DFT results

## ordered Sn₀.₅Si₁.₅GeC (space group Pmm2)
rev-vdW-DF2 results
remark: doubtful: it includes the strain energy of another functional's geometry
formation energy: 0.32 eV/atom

## hexagonal close-packed elemental lithium, ε_[11-20] = -2%, uniaxial
optB88-vdW results
lowest optical phonon at the zone centre (negative if imaginary): 131.2 cm⁻¹

## ZnBiS (space group Pnma)
AM05 results
calculated band gap: 0.00 eV

## Be₂InN₂Cl (space group P-6m2)
GGA-PBE results
mean electron effective mass: 0.26 m_e

## Zr₃Ge₃N₈ (space group R3), ε_biax = -1% in the (0001) plane
HSE06@PBE results
calculated band gap: 3.47 eV

## GeSc₂Se₂Te₂ (space group I-4m2), +1.6% biaxial strain in (001), no Poisson relaxation
GGA-PBE results
calculated band gap: 0.27 eV

## Au (space group Im-3m)
EAM (force field) results
elastic constant C11: 148.8 GPa
elastic constant C12: 156.7 GPa
elastic constant C44: 53.33 GPa

## MoAg (space group Cmmm)
TPSS results
density of states within about 0.2 eV of the Fermi level: 0.724 states/eV per atom
mean Fermi velocity: 5.467 10⁵ m/s

## GeSiO4 (space group F-43m)
r²SCAN results
remark: doubtful
hole mass (harmonic mean over directions): 1.738 m_e

## Pd3Ag3Sn2 (space group Pmm2)
r²SCAN results
density of states within about 0.2 eV of the Fermi level: 0.375 states/eV per atom

## hexagonal Y2O2S (space group P-3m1), +1% biaxial strain in the (11-20) plane
GGA-PBEsol results
hole mass (harmonic mean over directions): 0.915 m_e

## rock-salt titanium(III) nitride (space group Fm-3m), ε_biax = -1.5% in the (001) plane
revPBE results
density of states within about 0.2 eV of the Fermi level: 0.410 states/eV per atom
mean Fermi velocity: 7.188 10⁵ m/s

## SrAg₂Si₂ (space group I4/mmm)
PET-MAD-S 1.6 (machine-learned potential) results
lowest optical phonon at the zone centre (negative if imaginary): 89.32 cm⁻¹

## TiSnS₄ (space group C2/m)
vdW-DF-cx results
density of states within about 0.4 eV of the Fermi level: 0.217 states/eV per atom

## ordered In₀.₅Ga₀.₅P (space group P3m1), ε_biax = +1.2% in the (0001) plane
r²SCAN results
energy relative to the unstrained cell: 3.294 meV/atom
mean in-plane stress, positive in tension: 1.941 GPa

## Mg₃InGaO₆ (space group R3m), ε_[0001] = -3%, uniaxial
GGA-PBEsol results
lattice constant a: 3.358 Å
lattice constant c: 39.42 Å
density: 4.575 g/cm³
mean distance to the nearest neighbour: 1.950 Å
shortest distance from O to its first shell of neighbours: 1.893 Å
longest distance from O to its first shell of neighbours: 2.191 Å

## molybdenum monocarbide (MoC) (space group P6₃/mmc), with the lattice vectors of MoN
r²SCAN results
mean distance to the nearest neighbour: 2.178 Å
mean distance from the C site to its 6 nearest neighbours: 2.178 Å

## L12 Pt₃Ga
GGA-PBE results
density of states within about 0.2 eV of the Fermi level: 0.702 states/eV per atom
mean Fermi velocity: 3.365 10⁵ m/s
shear modulus (Hill average): 78.23 GPa
Young's modulus (Hill average): 209.4 GPa
elastic constant C11: 295.2 GPa
elastic constant C12: 176.2 GPa

## Ru3Ir (space group P-3m1)
PET-OMat-S (machine-learned potential) results
volume: 14.0 Å³/atom

## Ca₂ZnP₂ (space group I4/mmm)
PET-OMAD-S (machine-learned potential) results
bulk modulus: 42 GPa

## HfMoTe₄ (space group Pm)
rVV10 results
density of states within about 0.4 eV of the Fermi level: 0.425 states/eV per atom

## Ga₂Al₅As₇ (space group C2), C2 configuration, 52% heteroatomic pairs
GGA-PBEsol results
volume: 23.0 Å³/atom

## Si₃CO₈ (space group C2), ε_biax = -1.5% in the (001) plane
GGA-PBEsol results
hole mass (harmonic mean over directions): 2.186 m_e
energy relative to the unstrained cell: 1.701 meV/atom
mean in-plane stress, positive in tension: -1.586 GPa

## Al₄AsPS₃ (space group P-6m2)
GGA-PBE results
formation energy: -0.45 eV/atom